First-principles data

1. cubic Mg₃P₂ (magnesium phosphide) [Ia3̄, cubic], absolute temperature 300 K: r2SCAN κ_lat 7.1 W m-1 K-1, κ_lat (grain size 100 nm) 4.0 W m-1 K-1, lattice thermal diffusivity α_L 4.2 mm²/s
2. trigonal RbMo(SO₄)₂ [P3̄, trigonal], absolute temperature 300 K: r2SCAN+U κ_lat 1.5 W m-1 K-1, isotopically pure κ_ph 1.5 W m-1 K-1, κ_lat (grain size 100 nm) 1.3 W m-1 K-1, lattice thermal diffusivity α_L 0.80 mm²/s, heat-capacity-weighted relative anharmonic linewidth (% of phonon frequency) 3.6
3. CuF3 [Im-3], at 600 K: r2SCAN κ_lat 4.1 W m-1 K-1, isotopically pure κ_ph 4.1 W m-1 K-1, κ_lat (grain size 100 nm) 3.6 W m-1 K-1, lattice thermal diffusivity α_L 1.2 mm²/s, heat-capacity-weighted relative anharmonic linewidth (% of phonon frequency) 3.9
4. trigonal NiS₂O₆F₂ [P3̄, trigonal], absolute temperature 300 K: r2SCAN+U+rVV10 κ_lat 3.2 W m-1 K-1, isotopically pure κ_ph 3.2 W m-1 K-1, κ_lat (grain size 100 nm) 2.5 W m-1 K-1, lattice thermal diffusivity α_L 1.5 mm²/s, heat-capacity-weighted relative anharmonic linewidth (% of phonon frequency) 2.1
5. rhombohedral Cs₃(B₁₂H₁₂)Br [R3̄m, rhombohedral], absolute temperature 300 K: r2SCAN κ_lat (a axis) 0.54 W m-1 K-1, lattice contribution to the b-axis thermal conductivity 0.54 W m-1 K-1, lattice thermal conductivity κ_l in the c direction 0.57 W m-1 K-1
6. beta-SrCN2 [R-3m], at 300 K: r2SCAN κ_lat (a axis) 14 W m-1 K-1, lattice contribution to the b-axis thermal conductivity 14 W m-1 K-1, lattice thermal conductivity κ_l in the c direction 11 W m-1 K-1
7. orthorhombic Tm(OH)₂Cl [Pnma, orthorhombic], absolute temperature 300 K: r2SCAN+rVV10 κ_lat (a axis) 2.1 W m-1 K-1
8. orthorhombic CaZn₂Si₂O₇·H₂O [Aea2, orthorhombic], absolute temperature 300 K: r2SCAN κ_lat 4.0 W m-1 K-1, isotopically pure κ_ph 4.1 W m-1 K-1, κ_lat (grain size 100 nm) 2.8 W m-1 K-1, lattice thermal diffusivity α_L 1.7 mm²/s, heat-capacity-weighted relative anharmonic linewidth (% of phonon frequency) 2.6
9. trigonal Mn₂Os(CN)₆ (manganese hexacyanoosmate(II)) [P3̄1m, trigonal], absolute temperature 300 K: r2SCAN κ_lat 3.5 W m-1 K-1, isotopically pure κ_ph 3.5 W m-1 K-1, κ_lat (grain size 100 nm) 2.4 W m-1 K-1, lattice thermal diffusivity α_L 1.7 mm²/s, heat-capacity-weighted relative anharmonic linewidth (% of phonon frequency) 3.4
10. orthorhombic SrGaH₅ [Pnma, orthorhombic], absolute temperature 300 K: r2SCAN κ_lat 2.2 W m-1 K-1, isotopically pure κ_ph 2.2 W m-1 K-1, κ_lat (grain size 100 nm) 1.9 W m-1 K-1, lattice thermal diffusivity α_L 1.3 mm²/s, heat-capacity-weighted relative anharmonic linewidth (% of phonon frequency) 3.2
11. monoclinic MgFeP₄O₁₂ [C2/c, monoclinic], absolute temperature 600 K: r2SCAN+U κ_lat 1.6 W m-1 K-1, isotopically pure κ_ph 1.6 W m-1 K-1, lattice thermal diffusivity α_L 0.56 mm²/s, heat-capacity-weighted relative anharmonic linewidth (% of phonon frequency) 3.9
12. orthorhombic KBePO₄ (potassium beryllium phosphate) [Pna2₁, orthorhombic], absolute temperature 300 K: r2SCAN lattice contribution to the b-axis thermal conductivity 1.8 W m-1 K-1, lattice thermal conductivity κ_l in the c direction 2.4 W m-1 K-1
13. orthorhombic NaHgPO₄ [Cmcm, orthorhombic], absolute temperature 300 K: r2SCAN κ_lat 3.6 W m-1 K-1, isotopically pure κ_ph 3.6 W m-1 K-1, κ_lat (grain size 100 nm) 3.0 W m-1 K-1, lattice thermal diffusivity α_L 1.5 mm²/s, heat-capacity-weighted relative anharmonic linewidth (% of phonon frequency) 3.2
14. trigonal K₂PdC₂ [P3̄m1, trigonal], absolute temperature 300 K: r2SCAN κ_lat 7.5 W m-1 K-1, isotopically pure κ_ph 7.6 W m-1 K-1, κ_lat (grain size 100 nm) 6.0 W m-1 K-1, lattice thermal diffusivity α_L 5.1 mm²/s, heat-capacity-weighted relative anharmonic linewidth (% of phonon frequency) 2.6
15. trigonal Mn₂Ru(CN)₆ (manganese(II) hexacyanoruthenate(II)) [P3̄1m, trigonal], absolute temperature 300 K: r2SCAN κ_lat 3.9 W m-1 K-1, isotopically pure κ_ph 3.9 W m-1 K-1, κ_lat (grain size 100 nm) 2.8 W m-1 K-1, lattice thermal diffusivity α_L 1.9 mm²/s, heat-capacity-weighted relative anharmonic linewidth (% of phonon frequency) 3.2
16. cobaltkieserite (CoSO₄·H₂O), absolute temperature 300 K: r2SCAN+U κ_lat (a axis) 5.0 W m-1 K-1, lattice contribution to the b-axis thermal conductivity 4.2 W m-1 K-1, lattice thermal conductivity κ_l in the c direction 4.1 W m-1 K-1